First-principles data

An ordered monolayer of the carboxylic acid C13H26O2 (R-COOH → RCOO* + H*, R = dodecyl, H* on a surface anion) on adsorbate-free monoclinic ZrO2(001) surface (3.73 molecules per square nanometre, with 1 in the computational cell) was studied in rev-vdW-DF2 (remark: this kind of calculation missed its lab check; includes a rearrangement of the surface), where its z_max(molecules) − z_max(uncoated surface), excluding H atoms equals 11.3 Å.